With LDA, we obtain for Ge3Sb2Se6 (R3m, #160) a D(E) averaged from about 0.4 eV below to about 0.4 eV above E_F of 0.185 states/eV per atom. Calculations on Hf substituting for Th (16-fold site) in PuNi3-type ThFe3 (R-3m) (16.7% Hf) with GGA-PBEsol yield a D(E) averaged from about 0.4 eV below to about 0.4 eV above E_F of 1.200 states/eV per atom, a spin polarisation in the vicinity of the Fermi level of -35.66 %, a net magnetic moment of the simulation cell (spin only) of 32.32 μB and a highest spin magnetic moment among all atomic sites of 2.212 μB. Calculations on a neutral tungsten vacancy (VW) in NbW2CN2 (P-6m2, #187) (simulation box of 24 atoms) with PBE+rVV10L (remark: doubtful) yield a D(E) averaged from about 0.4 eV below to about 0.4 eV above E_F of 0.237 states/eV per atom. With GGA-PBEsol, we obtain for Al substituting for Ni (site 2 of 3) in CoNi3Si4 (Pm) (under +2% of biaxial strain in the (100) plane (on the ordered crystal's own axes), 16.7% Al) a D(E) averaged from about 0.4 eV below to about 0.4 eV above E_F of 0.333 states/eV per atom. With GGA-PBE, we obtain for Zr4CdAlC2 (P-6m2) (under -0.75% of biaxial strain in the (0001) plane) a D(E) averaged from about 0.4 eV below to about 0.4 eV above E_F of 0.548 states/eV per atom. Calculations on a gold-for-cobalt substitution (AuCo) (12-fold site) in PtCo3Si4 (Amm2, #38) (1 in every 12 substituted) with GGA-PBEsol yield a D(E) averaged from about 0.4 eV below to about 0.4 eV above E_F of 0.511 states/eV per atom, a spin polarisation in the vicinity of the Fermi level of -4.76 %, a net magnetic moment of the simulation cell (spin only) of 0.468 μB and a highest spin magnetic moment among all atomic sites of 0.185 μB. Calculations on MoReS2Te2 (Imm2, #44) with AM05 yield a D(E) averaged from about 0.4 eV below to about 0.4 eV above E_F of 0.396 states/eV per atom. Calculations on a neutral Sr vacancy in Sr2ZrRuO6 (I4/m) (30-atom cell) with r²SCAN yield a D(E) averaged from about 0.4 eV below to about 0.4 eV above E_F of 0.150 states/eV per atom, a spin polarisation in the vicinity of the Fermi level of -98.65 %, a net magnetic moment of the simulation cell (spin only) of 8 μB and a highest spin magnetic moment among all atomic sites of 1.852 μB. Calculations on a neutral Ga-on-Lu antisite in LuGa3 (Pm-3m) (32-atom cell) with GGA-PBEsol yield a D(E) averaged from about 0.4 eV below to about 0.4 eV above E_F of 0.354 states/eV per atom. Calculations on ordered Mo1.5W0.5Pt3Au3 (I4mm, #107) with GGA-PBEsol yield a D(E) averaged from about 0.4 eV below to about 0.4 eV above E_F of 1.210 states/eV per atom, a spin polarisation in the vicinity of the Fermi level of 7.49 % and a highest spin magnetic moment among all atomic sites of 1.964 μB. With LAK, we obtain for a copper-for-chromium substitution (CuCr) in Z phase (NbCrN) (-1.2% equibiaxial strain parallel to (001), Cu doping level 12.5%) a D(E) averaged from about 0.4 eV below to about 0.4 eV above E_F of 0.409 states/eV per atom. Calculations on a boron-for-carbon substitution (BC) in MoSiC2 (P-4m2, #115) (B doping level: 6.25%) with GGA-PBEsol yield a D(E) averaged from about 0.4 eV below to about 0.4 eV above E_F of 0.608 states/eV per atom. Calculations on a neutral Sc vacancy in C15 ScIr2 (Fd-3m) (24-atom cell) with GGA-PBE yield a D(E) averaged from about 0.4 eV below to about 0.4 eV above E_F of 0.778 states/eV per atom. With GGA-PBEsol, we obtain for FeCoP (Pnma, #62) (remark: doubtful: the average over energy may be far from the value at the Fermi level itself, and can even change the other way) a D(E) averaged from about 0.4 eV below to about 0.4 eV above E_F of 0.646 states/eV per atom. With SCAN, we obtain for Zr6CO (P312, #149) a D(E) averaged from about 0.4 eV below to about 0.4 eV above E_F of 0.689 states/eV per atom. With WC, we obtain for Ag (Fm-3m) a D(E) averaged from about 0.4 eV below to about 0.4 eV above E_F of 0.278 states/eV per atom.